Cu2 N1 V3 (P4132, #213); r2SCAN; interband ε2 (0.5 eV): 72; interband ε2 (0.75 eV): 50; interband ε2 (1 eV): 40; interband ε2 (1.25 eV): 37; interband ε2 (1.5 eV): 31; interband ε2 (2 eV): 30